First-principles data

At the r2SCAN meta-GGA level, CdZn4O5 (I-4m2) shows a density of 5.99 g/cm³, an energy above competing phases of 38 meV/atom and a cohesive energy of 3.64 eV/atom. At the r2SCAN meta-GGA level, K2InSb(110) surface (#57) shows a surface energy of 0.3 J/m². At the r2SCAN meta-GGA level, Pr2CuSi(100) surface (#11) shows a surface energy of 0.7 J/m². At the r2SCAN meta-GGA level, RuNbO4(112) surface (#109) shows a surface energy of 1.5 J/m². At the r2SCAN meta-GGA level, La2Fe2Se5 (#36) shows a density of 6.17 g/cm³, an energy above competing phases of 40 meV/atom and a cohesive energy of 4.76 eV/atom. At the r2SCAN meta-GGA level, ScPb3 (#221) shows a volume of 27 Å³ per atom. At the Boltzmann equation in r2SCAN+U level, BaSrMn2O6 (P63/mmc) shows a share of the lattice thermal conductivity that is tunnelling between modes at 300 K by the Boltzmann equation in r2SCAN+U of 8.81 % and a mean width of the phonons, as a share of their frequency, at 300 K by the Boltzmann equation in r2SCAN+U of 2.04 %. According to phonons alone in r2SCAN, at 300 K, niobium gallium carbide MAX phase has a mean free path of electrons at 300 K of 6.0 nm and a phonon-limited resistivity at 300 K of 23.64 μΩ cm.